Computed values

Formula, Space group, Case, Method, Remark, Result
SiC, P63mc, "Cu on Si's site at the Si core of the Frank partial of vacancy type, 4H polytype, Burgers vector 1/4[0001], line along ⟨11-20⟩, fault plane (0001), lowest core structure found, one defect per 12.3 Å of line", HSE06 on r2SCAN geometries, not checked against measurements, "thermodynamically stable defect charge state at the core, midgap Fermi level -1 e; lowest-formation-energy charge state in the bulk crystal, EF at midgap -1 e; Fermi level above the bulk VBM at which the defect at the core changes between charge states 0 and -1 1.48 eV; (+1/0) transition level above the bulk valence band maximum for the defect in bulk material 0.04 eV; (0/-1) transition level above the bulk valence band maximum for the defect in bulk material 1.23 eV; (-1/-2) transition level above the bulk valence band maximum for the defect in bulk material 1.87 eV"
cubic MgSe₄Zn₃, P4̄3m, "titanium interstitial, chemically ordered alloy, elemental reservoirs (Δμi = 0 for all species)", rev-vdW-DF2 with HSE06 band edges, a lower state may be missing; not checked against measurements, defect formation enthalpy with the Fermi energy at midgap 1.26 eV; stable charge state q at midgap EF 2 e